DFT results

BEEF-vdW run on Rh4CuZnGa2 (P4/mmm), neutral Rh-on-Zn antisite, supercell size: 32 atoms, reference: pure elements (remark: doubtful: it includes the strain energy of another functional's geometry) finished: formation energy = 1.8 eV
DFT (LDA) run on LaNi6Si4 (P-6m2), neutral H interstitial defect, supercell size: 33 atoms, reference: pure elements (remark: doubtful: it includes the strain energy of another functional's geometry) finished: formation energy = 0.1 eV
DFT (r2SCAN) run on CsKZn2P2 (C2/m) finished: unit-cell parameter a = 7.059 angstrom, b lattice parameter = 4.077 angstrom, c = 10.93 angstrom, mass density = 3.852 g/cm³, nearest-neighbor distance averaged over all atoms = 2.771 angstrom, mean separation ⟨d⟩ between phosphorus and its 3 closest neighbors = 2.353 angstrom
DFT (r2SCAN) run on MnCo3Al2 (P4/mmm) finished: net spin moment = 0.8 μB/atom